{"formula": "Ru diffusion along the coincidence interface of Rh(111) with β-Si3N4(0001)", "case": "matched at 25:3 surface cells, rotated by 30°, Si3N4 strained by 2% and 2%", "xc": "RPBE", "remark": "the same calculation in r2SCAN missed its lab check; an idealized interface", "energy of the substitutional Ru above the most stable state of Ru there [eV]": 0.00, "energy of the pair of substitutional Ru and a vacancy on Rh sites above the most stable state of Ru there [eV]": 0.71, "energy of the Ru interstitial or interstitialcy above the most stable state of Ru there [eV]": 1.42}
{"formula": "Ru diffusion in bulk bcc Mo", "xc": "DFT (PBEsol)", "remark": "the same calculation in r2SCAN missed its lab check", "energy of the substitutional Ru above the most stable state of Ru there [eV]": 0.00, "energy of the pair of substitutional Ru and a vacancy on Mo sites above the most stable state of Ru there [eV]": 2.62}
{"formula": "Ru diffusing along the Rh(111)/TiN(111) CSL interface (Ti termination)", "case": "near-coincidence 16:13 cell, rotated through 13.9°, TiN layer under -0.4% and -0.4% in-plane strain", "xc": "DFT (PBEsol)", "remark": "the same calculation in r2SCAN missed its lab check; an idealized interface", "energy of the substitutional Ru above the most stable state of Ru there [eV]": 0.00}